Formula, System, Theory, Remark, Result
"surface reaction CH₃C(CH₃)N_ads → CH₃C(CH₂)N_ads + H_ads on NiSi(111), Ni/Si termination", -, r2SCAN+rVV10//rev-vdW-DF2, the same calculation in rev-vdW-DF2 missed its lab check, energy barrier for the surface reaction from the adsorbed initial state 0.98 eV
"SiCl₂I* -> SiCl₂* + I* on IrSi(011) with Si termination, in the b < a < c setting", -, rev-vdW-DF2, this method missed its lab check, energy barrier for the surface reaction from the adsorbed initial state 0.17 eV
"surface reaction Ti(NH₂)Br₃_ads → Ti(NH₂)Br₂_ads + Br_ads on TiN(100), N/Ti termination", -, r2SCAN+rVV10//rev-vdW-DF2, the same calculation in rev-vdW-DF2 missed its lab check, energy barrier for the surface reaction from the adsorbed initial state 0.98 eV
reaction Ni(CH2CHCH)* → Ni* + CH2CHCH* on Al/Ni-terminated NiAl(110) precovered with 6.4 Al(CH3) per nm², periodic surface cell of 0.94 square nanometres, rev-vdW-DF2, "this method missed its lab check on clean surfaces' barriers; the layer rearranges into a higher form than its reference, and a lower one may exist; an adsorbed state may be short-lived; the barrier may be far too high, as the path may not begin at the reactant's lowest pose; the saddle has no imaginary mode on a rigid slab; the barrier may be too low, as DFT didn't follow the whole path", energy barrier for the surface reaction from the adsorbed initial state 1.02 eV; activation barrier for the back reaction starting from separately adsorbed products 1.33 eV
"AlO* + * → Al* + O* on Mo(110), with * a surface site", -, r2SCAN+rVV10//rev-vdW-DF2, the same calculation in rev-vdW-DF2 missed its lab check; the saddle has no imaginary mode on a rigid slab, energy barrier for the surface reaction from the adsorbed initial state 0.23 eV
reaction Ru(C6H6)(chd)* → Ru(chd)* + C6H6* on Ru(0001), "chd: 1,3-cyclohexadiene", RPBE//rev-vdW-DF2, "the path may rise further; only an estimate, as no saddle converged; the reactant is unbound in this method, so this means little", energy barrier for the surface reaction from the adsorbed initial state 1.27 eV
the reaction AlBrI* → AlI* + Br* on Al-terminated γ-TiAl(110), -, rev-vdW-DF2, this method missed its lab check, energy barrier for the surface reaction from the adsorbed initial state 0.30 eV
surface reaction cyclo[CCCH₂CH₂CCCH₂CH](ads) → cyclo[CCCH₂CHCCCHCH₂](ads) + H(ads) on Rh(211), -, optB88-vdW//rev-vdW-DF2, the same calculation in rev-vdW-DF2 missed its lab check, energy barrier for the surface reaction from the adsorbed initial state 0.76 eV